We ran r2SCAN meta-GGA on a (0001)-oriented surface of Na3As-type Na$_3$Sb (t$_{film}$ = 4.8 Å) and found that its average nearest-neighbor distance ⟨d$_{NN}$⟩ is 3.042 Å, its distance between the top and bottom atomic planes of the slab is 3.012 Å and its shortest interatomic distance d$_{min}$ is 3.012 Å. We ran DFT (PBEsol) on the (001) surface of orthorhombic PtSi in Pnma (11.8 Å film) and found that its average nearest-neighbor distance ⟨d$_{NN}$⟩ is 2.403 Å, its distance between the top and bottom atomic planes of the slab is 10.82 Å and its shortest interatomic distance d$_{min}$ is 2.365 Å. When a (10-11)-oriented surface of rhombohedral PdIr intermetallic in R-3m (t$_{film}$ = 4.7 Å) is calculated with DFT (PBEsol), the average nearest-neighbor distance ⟨d$_{NN}$⟩ is 2.608 Å, the distance between the top and bottom atomic planes of the slab is 3.806 Å and the shortest interatomic distance d$_{min}$ is 2.566 Å. We ran DFT-LDA on a (0001)-oriented surface of D019 Mg$_3$Sn (t$_{film}$ = 10.3 Å) and found that its average nearest-neighbor distance ⟨d$_{NN}$⟩ is 3.058 Å, its distance between the top and bottom atomic planes of the slab is 7.734 Å and its shortest interatomic distance d$_{min}$ is 3.045 Å. When a (010)-oriented surface of monoclinic ordered PbS$_{0.8}$Se$_{0.2}$ in C2/m (t$_{film}$ = 8.6 Å) is calculated with DFT (PBE), the average nearest-neighbor distance ⟨d$_{NN}$⟩ is 2.763 Å, the distance between the top and bottom atomic planes of the slab is 6.572 Å and the shortest interatomic distance d$_{min}$ is 2.742 Å. When a (111)-oriented surface of L12 FePt$_3$ in Pm-3m (t$_{film}$ = 6.7 Å) is calculated with DFT (PBEsol) (remark: not the ground state), the average nearest-neighbor distance ⟨d$_{NN}$⟩ is 2.679 Å, the distance between the top and bottom atomic planes of the slab is 4.413 Å and the shortest interatomic distance d$_{min}$ is 2.672 Å. We ran DFT (PBE) on a (110)-oriented surface of orthorhombic GeSiTi in F222 (t$_{film}$ = 8.5 Å) and found that its average nearest-neighbor distance ⟨d$_{NN}$⟩ is 2.546 Å, its distance between the top and bottom atomic planes of the slab is 7.605 Å and its shortest interatomic distance d$_{min}$ is 2.500 Å. We ran DFT (PBE) on a (11-20)-oriented surface of trigonal W$_2$Ag intermetallic in P-3m1 (t$_{film}$ = 4.6 Å) and found that its average nearest-neighbor distance ⟨d$_{NN}$⟩ is 2.596 Å, its distance between the top and bottom atomic planes of the slab is 3.031 Å and its shortest interatomic distance d$_{min}$ is 2.560 Å. We ran DFT (PBE) on a (11-20)-oriented surface of rhombohedral ordered AlP$_{0.8}$As$_{0.2}$ in R3m (t$_{film}$ = 3.9 Å) and found that its average nearest-neighbor distance ⟨d$_{NN}$⟩ is 2.317 Å, its distance between the top and bottom atomic planes of the slab is 2.642 Å and its shortest interatomic distance d$_{min}$ is 2.301 Å. When a (10-10)-oriented surface of wurtzite MgO (t$_{film}$ = 11.5 Å) is calculated with DFT (PBE), the average nearest-neighbor distance ⟨d$_{NN}$⟩ is 1.945 Å, the distance between the top and bottom atomic planes of the slab is 9.410 Å and the shortest interatomic distance d$_{min}$ is 1.890 Å. When a (11-20)-oriented surface of trigonal CdHgSTe in P3m1 (t$_{film}$ = 6.5 Å) is calculated with DFT (PBEsol), the average nearest-neighbor distance ⟨d$_{NN}$⟩ is 2.562 Å, the distance between the top and bottom atomic planes of the slab is 5.044 Å and the shortest interatomic distance d$_{min}$ is 2.458 Å. When the (010) surface of Na2Zn2S3 in P21/c (3.5 Å film) is calculated with DFT (PBEsol), the average nearest-neighbor distance ⟨d$_{NN}$⟩ is 2.333 Å, the distance between the top and bottom atomic planes of the slab is 2.072 Å and the shortest interatomic distance d$_{min}$ is 2.174 Å. We ran DFT (PBEsol) on the (100) surface of WP in I41md (4.8 Å film) and found that its average nearest-neighbor distance ⟨d$_{NN}$⟩ is 2.389 Å, its distance between the top and bottom atomic planes of the slab is 3.513 Å and its shortest interatomic distance d$_{min}$ is 2.309 Å. When a (010)-oriented surface of monoclinic ordered PtGe$_{0.5}$Si$_{0.5}$ in P2$_1$/m (t$_{film}$ = 3.6 Å) is calculated with DFT (PBEsol), the average nearest-neighbor distance ⟨d$_{NN}$⟩ is 2.430 Å, the distance between the top and bottom atomic planes of the slab is 2.986 Å and the shortest interatomic distance d$_{min}$ is 2.395 Å. We ran DFT (PBE) on the (010) surface of TiVWN3 in Amm2 (8.5 Å film) and found that its average nearest-neighbor distance ⟨d$_{NN}$⟩ is 2.056 Å, its distance between the top and bottom atomic planes of the slab is 7.037 Å and its shortest interatomic distance d$_{min}$ is 1.939 Å. We ran DFT-LDA on a (11-20)-oriented surface of rhombohedral BiSeTeTl in R3m (t$_{film}$ = 4.3 Å) and found that its average nearest-neighbor distance ⟨d$_{NN}$⟩ is 2.790 Å, its distance between the top and bottom atomic planes of the slab is 2.395 Å and its shortest interatomic distance d$_{min}$ is 2.647 Å. We ran DFT (PBE) on a (10-10)-oriented surface of trigonal AuCuSn$_2$ intermetallic in P-3m1 (t$_{film}$ = 11.2 Å) and found that its average nearest-neighbor distance ⟨d$_{NN}$⟩ is 2.691 Å, its distance between the top and bottom atomic planes of the slab is 9.564 Å and its shortest interatomic distance d$_{min}$ is 2.661 Å. We ran DFT (PBEsol) on a (11-20)-oriented surface of hexagonal vanadium molybdenum nitride (VMoN$_2$) in P-6m2 (t$_{film}$ = 5.6 Å) and found that its average nearest-neighbor distance ⟨d$_{NN}$⟩ is 1.969 Å, its distance between the top and bottom atomic planes of the slab is 4.095 Å and its shortest interatomic distance d$_{min}$ is 1.859 Å. When a (100)-oriented surface of monoclinic ordered W$_{0.5}$Mo$_{0.5}$Si$_2$ in C2/m (t$_{film}$ = 4.0 Å) is calculated with DFT (PBEsol), the average nearest-neighbor distance ⟨d$_{NN}$⟩ is 2.509 Å, the distance between the top and bottom atomic planes of the slab is 2.294 Å and the shortest interatomic distance d$_{min}$ is 2.483 Å. We ran rev-vdW-DF2 on a sheet of CdCl2-type Cl$_2$Ni in R-3m (layer count 4) and found that its average nearest-neighbor distance ⟨d$_{NN}$⟩ is 2.384 Å, its thickness d from the bottommost to the topmost atom is 19.75 Å and its average layer-to-layer distance is 5.707 Å. We ran DFT (PBE) on the (001) surface of TiO2 in Pnma (9.1 Å film) and found that its average nearest-neighbor distance ⟨d$_{NN}$⟩ is 1.861 Å, its distance between the top and bottom atomic planes of the slab is 7.747 Å and its shortest interatomic distance d$_{min}$ is 1.807 Å. We ran DFT (PBE) on the (100) surface of Ru2IrCo in I4/mmm (7.4 Å film) and found that its average nearest-neighbor distance ⟨d$_{NN}$⟩ is 2.521 Å, its distance between the top and bottom atomic planes of the slab is 5.497 Å and its shortest interatomic distance d$_{min}$ is 2.492 Å. We ran r2SCAN meta-GGA on a (10-10)-oriented surface of trigonal aluminum gallium nitride (Al$_5$GaN$_6$) in P31m (t$_{film}$ = 9.4 Å) and found that its average nearest-neighbor distance ⟨d$_{NN}$⟩ is 1.842 Å, its distance between the top and bottom atomic planes of the slab is 7.889 Å and its shortest interatomic distance d$_{min}$ is 1.779 Å. When a (101)-oriented surface of tetragonal strontium cobalt arsenide (SrCo$_2$As$_2$) in I4/mmm (t$_{film}$ = 7.5 Å) is calculated with DFT (PBE), the average nearest-neighbor distance ⟨d$_{NN}$⟩ is 2.456 Å, the distance between the top and bottom atomic planes of the slab is 6.365 Å and the shortest interatomic distance d$_{min}$ is 2.243 Å. We ran DFT (PBE) on a (100)-oriented surface of monoclinic Ge$_2$Si$_4$W$_3$ in C2/m (t$_{film}$ = 8.0 Å) and found that its average nearest-neighbor distance ⟨d$_{NN}$⟩ is 2.593 Å, its distance between the top and bottom atomic planes of the slab is 7.114 Å and its shortest interatomic distance d$_{min}$ is 2.527 Å. When a (100)-oriented surface of orthorhombic C$_3$Ge in Imm2 (t$_{film}$ = 4.2 Å) is calculated with DFT (PBEsol), the average nearest-neighbor distance ⟨d$_{NN}$⟩ is 1.564 Å, the distance between the top and bottom atomic planes of the slab is 3.166 Å and the shortest interatomic distance d$_{min}$ is 1.357 Å. When a (100)-oriented surface of tetragonal AsIn$_3$P$_2$ in I-4m2 (t$_{film}$ = 4.3 Å) is calculated with DFT (PBE), the average nearest-neighbor distance ⟨d$_{NN}$⟩ is 2.532 Å, the distance between the top and bottom atomic planes of the slab is 3.438 Å and the shortest interatomic distance d$_{min}$ is 2.505 Å. We ran rev-vdW-DF2 on a sheet of GeSb2S2Te2 in R3m (2 layers) and found that its average nearest-neighbor distance ⟨d$_{NN}$⟩ is 2.833 Å, its thickness d from the bottommost to the topmost atom is 23.26 Å and its average layer-to-layer distance is 13.13 Å. When a (10-10)-oriented surface of wurtzite GaSb in P6$_3$mc (t$_{film}$ = 11.2 Å) is calculated with DFT (PBEsol), the average nearest-neighbor distance ⟨d$_{NN}$⟩ is 2.618 Å, the distance between the top and bottom atomic planes of the slab is 9.295 Å and the shortest interatomic distance d$_{min}$ is 2.571 Å. We ran DFT (PBEsol) on a (100)-oriented surface of orthorhombic GePtSe in Pca2$_1$ (t$_{film}$ = 6.0 Å) and found that its average nearest-neighbor distance ⟨d$_{NN}$⟩ is 2.402 Å, its distance between the top and bottom atomic planes of the slab is 4.359 Å and its shortest interatomic distance d$_{min}$ is 2.400 Å. We ran DFT (PBEsol) on a (11-20)-oriented surface of trigonal PtSeTe in P3m1 (t$_{film}$ = 9.8 Å) and found that its average nearest-neighbor distance ⟨d$_{NN}$⟩ is 2.496 Å, its distance between the top and bottom atomic planes of the slab is 7.507 Å and its shortest interatomic distance d$_{min}$ is 2.428 Å. We ran r2SCAN meta-GGA on a (100)-oriented surface of orthorhombic GeHfO$_4$ in Cmmm (t$_{film}$ = 9.7 Å) and found that its average nearest-neighbor distance ⟨d$_{NN}$⟩ is 1.899 Å, its distance between the top and bottom atomic planes of the slab is 9.103 Å and its shortest interatomic distance d$_{min}$ is 1.793 Å.